Calculated properties

r2SCAN+U, by a search for non-collinear orders gives MnPdF₄ in R3̄, No. 148 a net moment with spins free to turn of 2.33 μB per formula unit. r2SCAN+U, by a search for non-collinear orders gives Ba₃Fe₄O₉ in Im3̄, No. 204 a net moment with spins free to turn of 0.00 μB per formula unit. r2SCAN+U, by a search for non-collinear orders predicts that cuprous ferrite in P3m1, No. 156 has a net moment with spins free to turn of 0.00 μB per formula unit. r2SCAN+rVV10, by a search for non-collinear orders predicts that Li₂Mn₂Te₃ in P3̄m1, No. 164 has a net moment with spins free to turn of 0.00 μB per formula unit. r2SCAN+U, by a search for non-collinear orders gives Fe3RhO6 in Cm a net moment with spins free to turn of 0.00 μB per formula unit. r2SCAN+U, by a search for non-collinear orders predicts that Zn₃Mn₅O₈ in R3̄m, No. 166 has a net moment with spins free to turn of 0.00 μB per formula unit. r2SCAN+U, by a search for non-collinear orders gives Bi₂CoMnO₆ in C2/c, No. 15 a net moment with spins free to turn of 6.00 μB per formula unit. r2SCAN+U, by a search for non-collinear orders predicts that Zn2WO4 in P4122 has a net moment with spins free to turn of 0.00 μB per formula unit. r2SCAN+U, by a search for non-collinear orders predicts that Fe₃MoO₆ in P1̄, No. 2 has a net moment with spins free to turn of 0.00 μB per formula unit. r2SCAN, by a search for non-collinear orders predicts that CuFeTeS in P3m1 has a net moment with spins free to turn of 0.00 μB per formula unit. r2SCAN+U, by a search for non-collinear orders predicts that Ba5Ti8ReO23 in P1 has a net moment with spins free to turn of 0.00 μB per formula unit. r2SCAN+U+rVV10, by a search for non-collinear orders gives Fe₃SbO₆ in P3̄, No. 147 a net moment with spins free to turn of 0.00 μB per formula unit.